| compound | space group | theory | ⟨mh*⟩ [m_e] |
|---|---|---|---|
| monoclinic UHg2O4 | P2/m | r2SCAN+D4, averaged at 300 K | 2.55 |